formula, symmetry, system, functional, remark, result, experiment
ZrWN2, P-6m2, -, revTPSS, -, calculated band gap 0.00 eV, -
InGaSe2, -, "sheet, two layers, parallel, Se over In", PBE+D3(BJ), -, binding energy of the two layers 0.300 J/m², -
MnNi6Co, Amm2, -, r2SCAN+rVV10, -, net magnetic moment 1.20 μB per atom, -
Ga2SeS, -, "sheet, two layers, parallel, Se over Ga", PBE+D3(BJ), doubtful, electron affinity 4.30 eV, -
GeSb2Se4, -, 2D form, rev-vdW-DF2, doubtful, ionization potential 5.06 eV, -
MgZnSi2O6, P2/m, superlattice with a 2 + 2 repeat, revPBE, doubtful: it relaxed to a cell whose proportions differ from the given one's by over 8%, formation energy -2.13 eV per atom, -
bismuthyl chloride (BiOCl), P4/nmm, -, LDA, -, formation energy -1.57 eV per atom, "formation enthalpy = -365.3 kJ/mol, or -1.262 eV/atom (E0_1 type, 298 K)"
TaSSe, -, "2D form, bilayer, 180° twist, Se on top of S", rev-vdW-DF2, doubtful, work function 5.85 eV, -
ZrSnSe2S2, P3m1, 2 + 2 superlattice, RPBE, -, mean electron effective mass 0.51 electron masses, -
SnSSe, -, "2D form, bilayer, 180° twist, Se on top of Se", r2SCAN+D3(BJ), -, calculated smallest direct gap 1.528 eV, -
Zr2PdPtSi4, Pm, superlattice with a 2 + 2 repeat, GGA-PBEsol, -, mean distance from Pt to its 7 nearest neighbours 2.558 Å; mean distance from Pd to its 7 nearest neighbours 2.573 Å, -
WSTe, -, "sheet, two layers, turned 180°, S over a hollow", r2SCAN+rVV10, doubtful, electron affinity 3.07 eV, -
indium(II) selenide (InSe), -, "2D form, bilayer, 180° twist, Se on top of Se", r2SCAN+rVV10, -, electron affinity 4.38 eV, -
BiSbTe3, -, "sheet, two layers, turned 180°, Te over a deeper Te", PBEsol+D3(BJ), -, calculated band gap 0.54 eV, -
CdPbHg2Se4, P3m1, superlattice with a 1 + 1 repeat, GGA-PBEsol, doubtful: the gap is so narrow that the bands may be inverted, hole mass (harmonic mean over directions) 0.184 m_e, -
SnSiO4, F-43m, -, LDA, -, mean electron effective mass 0.54 electron masses, -
CsLuSeS, P2/m, superlattice with a 1 + 1 repeat, LAK, -, formation energy -1.99 eV per atom, -
ZrHf2PdSi4, Pm, -, LDA, doubtful: it includes the strain energy of another functional's geometry, formation energy -0.68 eV per atom, -
In2AlNSb2, I-4m2, -, GGA-PBEsol, -, lattice constant a 4.126 Å; lattice constant c 17.80 Å; density 5.636 g/cm³; mean distance to the nearest neighbour 2.446 Å; mean distance from N to its 4 nearest neighbours 2.283 Å, -
GeSi2C3, P63mc, -, GGA-PBE, -, lattice constant a 3.154 Å; lattice constant c 15.48 Å; density 4.104 g/cm³; mean distance to the nearest neighbour 1.909 Å; mean distance from Ge to its 4 nearest neighbours 1.970 Å, -
Co2NiPtSi4, Pmm2, superlattice with a 1 + 1 repeat, GGA-PBEsol, -, volume 11.9 Å³ per atom, -
TiNbCuRuAl4, P-4m2, superlattice with a 2 + 2 repeat, PET-OMAD-S (machine-learned potential), -, shear modulus (Hill average) 32.18 GPa; Young's modulus (Hill average) 89.41 GPa; elastic constant C11 165.4 GPa; elastic constant C12 154.1 GPa; elastic constant C13 100.2 GPa; elastic constant C33 175.7 GPa, -
In2Ga2Sb3P, Cmm2, superlattice with a 1 + 1 repeat, r²SCAN, -, density 5.386 g/cm³; mean distance to the nearest neighbour 2.574 Å; lattice constant a 8.684 Å; lattice constant b 8.749 Å; lattice constant c 6.212 Å; mean distance from In to its 4 nearest neighbours 2.746 Å, -
manganese disulphide (MnS2), -, 2D form, PBE+D3(BJ), not the ground state, net magnetic moment 0.96 μB per atom, -